DFT results

Crystal; Symmetry; System; Functional; Calculated E_g [eV]; measured
In3P2As (1 0 0); Imm2; film 4.2 angstroms in thickness; HSE06@PBE; 2.3; -
intermetallic LiMg2Sn; Cm; -; PBE+D3(BJ); 0.0; -
4H-SiC (10-10); -; 10.7 Å film with H-terminated surfaces; HSE03; 3.3; bulk SiC (4H, P63mc): band gap 3.26 eV (below 5 K)
BP; P6_3/mmc; sheet, 3 ML; rev-vdW-DF2; 0.2; bulk BP (F-43m): band gap 2.0 eV (298 K)